| Crystal | System | Method | Remark | Energy required for desorption of the etch product [eV] |
|---|---|---|---|---|
| β-ZrF4(100) with one additional formula unit of ZrF4 | reaction Zr(THF)2* + 4 F* → ZrF4(THF)2(g) at the added Zr atom (originally bonded to 6 F), 1.54 nm² slab cell | ωB97M-V//r2SCAN+rVV10 | not checked against measurements; a state may be metastable | 3.13 |
| m-ZrO2(-111) fluorinated to 18.0 F per nm² | reaction Zr(NH2)2* + 2 F* → Zr vacancy + ZrF2(NH2)2(g) at a top Zr atom (originally bonded to 6 F; already out on the surface, 6.4 Å from its lattice site), rebuilt surface structure, A_cell = 1.33 nm² | ωB97M-V//r2SCAN+rVV10 | not checked against measurements; a state may be metastable; includes a rearrangement of the surface; the surface has many rebuilt forms, and lower ones may exist; the surface is metastable, as it has a lower form | 3.32 |